PBE run on LiMg2Ag (Fm-3m), (110) surface, 4.7 Å film finished: mean distance to the nearest neighbour = 2.824 Å, distance between the film's outermost nuclei = 3.077 Å, shortest distance between two atoms = 2.770 Å